Computed values

Ca2CuSe3 (P-3m1) | r2SCAN | theoretical band gap 1.05 eV
Co₆Ga (R-3) | r2SCAN | theoretical band gap 0.00 eV
Li₅Al₂CrNb₂O₁₀ (R-3m) | HSE06 | theoretical band gap 2.77 eV
CoIn₂AlO₆ (Amm2) | HSE06 | theoretical band gap 2.44 eV
MnRhPt (Pmm2) | r2SCAN | theoretical band gap 0.00 eV
Mn₃N₄ (P-3m1) | r²SCAN+rVV10 | theoretical band gap 0.00 eV
Al₂Ge₂O₇ (P2/m) | HSE06 | theoretical band gap 4.51 eV
Au2Bi (Fd-3m), no spin | r2SCAN | theoretical band gap 0.00 eV [observed: Au2Bi (Fd-3m): band gap = 0 eV (a metal, no gap)]
SrLaCoSbO₆ (R3) | r²SCAN+U | theoretical band gap 3.16 eV
CuHg2NiO4 (P2/c) | r2SCAN | theoretical band gap 0.37 eV
MgBe₁₀C₄N₂ (R-3m) | HSE06 | theoretical band gap 2.39 eV
CuGaAl₂O₅ (P2₁/m) | r2SCAN | theoretical band gap 1.68 eV
VCo3Be2 (Cmcm) | r2SCAN | theoretical band gap 0.00 eV
MgSc3GeN5 (R3m) | r2SCAN | theoretical band gap 0.38 eV
HfNbMn₃Zn (P6₃mc) | r2SCAN | theoretical band gap 0.00 eV
Ca₂MoO₄ (Pbca) | r²SCAN+U | theoretical band gap 1.58 eV
CdMn₃Se₄ (Pmma) | r²SCAN+rVV10 | theoretical band gap 1.31 eV
NaMnGe (P4/nmm) | r2SCAN | theoretical band gap 0.00 eV
SrCaTa2O6 (Pmc21) | r2SCAN | theoretical band gap 0.00 eV
spinel Ni₃S₄ | HSE06 | theoretical band gap 0.00 eV
Al₂O₃ (C2/m) | HSE06 | theoretical band gap 5.42 eV [observed: band gap = 7.4 eV (θ)]
YMgCuAs2 (P3m1) | HSE06 | theoretical band gap 0.80 eV
CuHg(SeO₃)₂ (P2₁/c) | HSE06 | theoretical band gap 3.87 eV
Sc₃GaO₄ (P2₁/c) | r2SCAN | theoretical band gap 0.00 eV